At the r²SCAN level, CaCu4S3 (Cmcm) shows a distance to the next valence band of 0.17 eV. At the r2SCAN+rVV10 level, Fr2ZrBr6 (Fm-3m) shows a distance to the next valence band of 0.00 eV. According to r2SCAN+rVV10, Sr6AsP2N (P21/c) has a distance to the next valence band of 0.00 eV. According to r²SCAN, Cs2Ca2Si3O9 (Pc) has a distance to the next valence band of 0.00 eV. At the r2SCAN+rVV10 level, BaCaSnSb2 (Cmc21) shows a distance to the next valence band of 0.08 eV. According to r²SCAN, KTb(SeO4)2 (P-3) has a distance to the next valence band of 0.00 eV. According to r²SCAN, Li8Bi2PdO10 (C2/m) has a distance to the next valence band of 0.04 eV. According to r²SCAN, RbNaSO4 (P31c) has a distance to the next valence band of 0.00 eV. At the r2SCAN+rVV10 level, Sr2YbAsCl3 (P4/mmm) shows a distance to the next valence band of 0.00 eV. According to r2SCAN+rVV10, Cu6Br5Cl (P3m1) has a distance to the next valence band of 0.02 eV. According to r²SCAN, wurtz-kesterite CZSiS has a distance to the next valence band of 0.01 eV. According to r²SCAN, Ag5InF8 (I-4) has a distance to the next valence band of 0.40 eV.